Computed values

Compound & Symmetry & Method & Result \\
\hline
PbUCl6 & P-31c & r²SCAN+U & magnitude of the U spin magnetic moment with spin-orbit coupling 1.78 μ_B; total spin moment (SOC included) 1.90 μB per formula unit \\
tetragonal YbAsO4 & I41/amd & DFT-r2SCAN & magnitude of the Yb spin magnetic moment with spin-orbit coupling 0.88 μ_B \\
Pb2CdPuO6 & C2/m & DFT-r2SCAN & magnitude of the Pu spin magnetic moment with spin-orbit coupling 1.69 μ_B \\
orthorhombic CrPt5 & Cmmm & DFT-r2SCAN & magnitude of the Cr spin magnetic moment with spin-orbit coupling 2.99 μ_B \\
orthorhombic FeIn2TeO8 & Cmmm & r²SCAN+U & magnitude of the Fe spin magnetic moment with spin-orbit coupling 3.39 μ_B \\
Tl4Mn3Cl10 & I4/mmm & r²SCAN+U+rVV10 & magnitude of the Mn spin magnetic moment with spin-orbit coupling 4.41 μ_B \\
Zr5FePb3 & P63/mcm & DFT-r2SCAN & magnitude of the Fe spin magnetic moment with spin-orbit coupling 2.35 μ_B; total spin moment (SOC included) 1.01 μB per formula unit \\
trigonal NiIrAsO6 & P-31c & r²SCAN+U & magnitude of the Ni spin magnetic moment with spin-orbit coupling 1.71 μ_B; magnitude of the Ir spin magnetic moment with spin-orbit coupling 0.65 μ_B; total spin moment (SOC included) 0.20 μB per formula unit \\
RbLiMnI4 & I-4 & r²SCAN+U+rVV10 & magnitude of the Mn spin magnetic moment with spin-orbit coupling 4.56 μ_B \\
monoclinic LiAc2TcO6 & P21/c & DFT-r2SCAN & magnitude of the Tc spin magnetic moment with spin-orbit coupling 1.03 μ_B \\
monoclinic CsCrPuCl6 & C2 & r²SCAN+U & magnitude of the Cr spin magnetic moment with spin-orbit coupling 3.46 μ_B; magnitude of the Pu spin magnetic moment with spin-orbit coupling 4.53 μ_B \\
rhombohedral NiPt3 & R-3m & DFT-r2SCAN & magnitude of the Ni spin magnetic moment with spin-orbit coupling 1.11 μ_B; total spin moment (SOC included) 1.68 μB per formula unit \\
rhombohedral Rb3Pu3SbSe8 & R-3m & r²SCAN+rVV10 & magnitude of the Pu spin magnetic moment with spin-orbit coupling 4.43 μ_B; total spin moment (SOC included) 13.57 μB per formula unit \\
triclinic PuVO3 & P-1 & r²SCAN+U & magnitude of the Pu spin magnetic moment with spin-orbit coupling 4.19 μ_B; magnitude of the V spin magnetic moment with spin-orbit coupling 1.49 μ_B \\
rhombohedral Hf2FeAl3 & R-3m & DFT-r2SCAN & magnitude of the Hf spin magnetic moment with spin-orbit coupling 0.17 μ_B; magnitude of the Fe spin magnetic moment with spin-orbit coupling 2.46 μ_B; total spin moment (SOC included) 1.85 μB per formula unit \\
cubic Rb2PbNiF6 & Fm-3m & r²SCAN+U & magnitude of the Ni spin magnetic moment with spin-orbit coupling 1.74 μ_B \\